Calculated properties

FeCoNi2B2 in Fmm2 / PBE / magnetic moment: 0.54 Bohr magnetons per atom
Lu-Mn-Co compound Lu2Mn3Co4 in #166 / PBE / magnetic moment: 0.91 Bohr magnetons per atom
CsRe2O6 in Fd-3m / TPSS / magnetic moment: 0.26 Bohr magnetons per atom
PbV2SnO6 (lead vanadium tin oxide) in #225 / r2SCAN / magnetic moment: 0.20 Bohr magnetons per atom
MnTiSe2Br2 in Pmm2 / rev-vdW-DF2 / magnetic moment: 0.79 Bohr magnetons per atom
SrCo4B (strontium cobalt boride) in #62 / PBE / magnetic moment: 0.70 Bohr magnetons per atom
ordered AgCoAl0.5Ga0.5O3 in #25, +2.4% isotropic strain within the (001) plane / RPBE (remark: not the ground state) / magnetic moment: 0.52 Bohr magnetons per atom
Mn-Fe-Pd compound MnFe2Pd3 in #10 / PBE / magnetic moment: 1.79 Bohr magnetons per atom